When WGe2 in I4/mmm, #139 (+1.2% biaxial strain parallel to (001)) is calculated with PET-MAD-S 1.6 (machine-learned potential), the E_strained − E_unstrained is 5.257 meV/atom and the mean biaxial stress (tension positive) is 4.459 GPa.
When PbSnSeTe in P4mm, #99 (uniaxial [001] strain of -3%) is calculated with PET-MAD-S 1.6 (machine-learned potential), the E_strained − E_unstrained is 8.365 meV/atom and the uniaxial stress (tension positive) is -2.573 GPa.
We ran WC on BaSi2 in P4332, #212 (+1.5% biaxial strain parallel to (001)) and found that its E_strained − E_unstrained is 3.138 meV/atom and its mean biaxial stress (tension positive) is 1.332 GPa.
When L12 Pt3Ga (sheared by +2.25% between the [110] and [001] axes) is calculated with PET-OMat-S (machine-learned potential), the E_strained − E_unstrained is 2.114 meV/atom and the shearing stress is 1.965 GPa.
When Sc5In4Ge in P4/mmm, #123 (-1.5% biaxial strain parallel to (110)) is calculated with PET-OMat-S (machine-learned potential), the E_strained − E_unstrained is 3.709 meV/atom and the mean biaxial stress (tension positive) is -1.818 GPa.
We ran DFT (LDA) on stannite Cu2ZnSnS4 (uniaxial [110] strain of +2.25%) and found that its E_strained − E_unstrained is 2.675 meV/atom and its uniaxial stress (tension positive) is 1.983 GPa.
We ran DFT-r2SCAN on In3AlN3As in Pm, #6 (+1.2% biaxial strain parallel to (100)) and found that its E_strained − E_unstrained is 3.340 meV/atom and its mean biaxial stress (tension positive) is 2.700 GPa.
When wurtzite InSb in P63mc, #186 (sheared by +3.38% between the [11-20] and [0001] axes) is calculated with DFT-PBEsol, the E_strained − E_unstrained is 1.949 meV/atom and the shearing stress is 0.538 GPa.
When TiSe2 in P63mc (+0.8% biaxial strain in the (0001) plane) is calculated with rev-vdW-DF2, the E_strained − E_unstrained is 0.770 meV/atom and the mean biaxial stress (tension positive) is 0.899 GPa.
When InAlPSb in P21/m, #11 (+2% biaxial strain parallel to (001)) is calculated with HSE12s (remark: doubtful), the E_strained − E_unstrained is 4.779 meV/atom.
We ran PET-OMat-S (machine-learned potential) on RuCu3Al5 in I-4m2 (+2.4% uniaxial strain along [100]) and found that its E_strained − E_unstrained is 1.862 meV/atom and its uniaxial stress (tension positive) is 1.711 GPa.
When AlInBi4Se8 in P2/m, #10 (uniaxial [100] strain of -2%) is calculated with CHGNet 0.3.0 (machine-learned potential), the E_strained − E_unstrained is 0.657 meV/atom and the uniaxial stress (tension positive) is -0.366 GPa.
We ran PET-MAD-S 1.6 (machine-learned potential) on Ba6MgPbO2 in Fm-3m, #225 (+2% equibiaxial strain in (001), other strain components zero) and found that its E_strained − E_unstrained is 6.440 meV/atom and its mean biaxial stress (tension positive) is 1.484 GPa.
When NbW5Mo in Fmm2, #42 (+2.25% equibiaxial strain in (001), other strain components zero) is calculated with PET-MAD-S 1.6 (machine-learned potential), the E_strained − E_unstrained is 24.28 meV/atom and the mean biaxial stress (tension positive) is 10.24 GPa.
When UBiTe in P4/nmm, #129 (+3% equibiaxial strain in (001), other strain components zero) is calculated with PET-OMat-S (machine-learned potential), the E_strained − E_unstrained is 21.64 meV/atom and the mean biaxial stress (tension positive) is 3.547 GPa.
We ran PET-OMAD-S (machine-learned potential) on Mg2SiO4 in P-3m1, #164 (ε = -2.25% along [1-100], all other strain components zero) and found that its E_strained − E_unstrained is 3.127 meV/atom and its uniaxial stress (tension positive) is -4.404 GPa.
When CaC4O4 in I41/amd, #141 (uniaxial [100] strain of -0.8%) is calculated with DFT-r2SCAN, the E_strained − E_unstrained is 0.449 meV/atom and the uniaxial stress (tension positive) is -1.026 GPa.
We ran rVV10 on W2S3Se in R3m, #160 (-1.2% biaxial strain parallel to (0001)) and found that its E_strained − E_unstrained is 4.502 meV/atom and its mean biaxial stress (tension positive) is -3.178 GPa.
We ran SevenNet-0 (machine-learned potential) on Ti4IrCo in P4/mmm (+2.4% shear strain between [100] and [001]) and found that its E_strained − E_unstrained is 1.262 meV/atom and its shearing stress is 1.118 GPa.
We ran DFT-HSE06 on 413 MAX phase Ti4AlN3 (+3% biaxial strain parallel to (10-10)) and found that its E_strained − E_unstrained is 26.99 meV/atom and its mean biaxial stress (tension positive) is 12.31 GPa.
We ran DFT-r2SCAN on TiSn3S6Se2 in C2, #5 (-0.8% biaxial strain parallel to (100)) and found that its E_strained − E_unstrained is 0.741 meV/atom and its mean biaxial stress (tension positive) is -0.555 GPa.
When Cd3ZnSSe3 in P3m1, #156 (uniaxial [1-100] strain of -0.75%) is calculated with Stillinger-Weber (force field), the E_strained − E_unstrained is 0.400 meV/atom and the uniaxial stress (tension positive) is -0.674 GPa.
We ran PET-OMat-S (machine-learned potential) on MoPtGa in Cmmm, #65 (uniaxial [100] strain of -1%) and found that its E_strained − E_unstrained is 0.358 meV/atom and its uniaxial stress (tension positive) is -0.707 GPa.
When MnFePt2Ni4 in Pmm2, #25 (-0.8% biaxial strain parallel to (001)) is calculated with CHGNet 0.3.0 (machine-learned potential), the E_strained − E_unstrained is 0.364 meV/atom and the mean biaxial stress (tension positive) is -0.689 GPa.
When C4H5NO4Se in P-1, #2 (uniaxial [010] strain of +2.4%) is calculated with MACE-MPA-0+D3(BJ) (machine-learned potential) (remark: doubtful: a label or description may not fit the structure that was computed), the E_strained − E_unstrained is 0.272 meV/atom and the uniaxial stress (tension positive) is 0.197 GPa.
We ran PET-OMat-S (machine-learned potential) on Ni8Zn in I4/mmm (-2% uniaxial strain along [110]) and found that its E_strained − E_unstrained is 1.781 meV/atom and its uniaxial stress (tension positive) is -2.510 GPa.
We ran DFT-r2SCAN on Hf2TiPd4P4 in Pm (-0.75% uniaxial strain along [001]) and found that its E_strained − E_unstrained is 0.639 meV/atom and its uniaxial stress (tension positive) is -1.643 GPa.
We ran PET-MAD-S 1.6 (machine-learned potential) on NbV2Si in Ama2, #40 (+1% equibiaxial strain in (100), other strain components zero) and found that its E_strained − E_unstrained is 3.287 meV/atom and its mean biaxial stress (tension positive) is 3.685 GPa.
When LaAuO2 in Pnnm, #58 (+1.5% biaxial strain parallel to (010)) is calculated with optB88-vdW, the E_strained − E_unstrained is 3.920 meV/atom and the mean biaxial stress (tension positive) is 2.290 GPa.
When Sr4Sn3O10 in I4/mmm, #139 (+2.4% equibiaxial strain in (100), other strain components zero) is calculated with MACE-MPA-0 (machine-learned potential), the E_strained − E_unstrained is 15.38 meV/atom and the mean biaxial stress (tension positive) is 6.606 GPa.
We ran MACE-MPA-0 (machine-learned potential) on Sc3AlO in Pm-3m (-1.5% biaxial strain in the (111) plane) and found that its E_strained − E_unstrained is 5.236 meV/atom and its mean biaxial stress (tension positive) is -3.373 GPa.
We ran CHGNet 0.3.0 (machine-learned potential) on FeCo7 in Fm-3m, #225 (-2% biaxial strain parallel to (001)) and found that its E_strained − E_unstrained is 2.604 meV/atom and its mean biaxial stress (tension positive) is -2.211 GPa.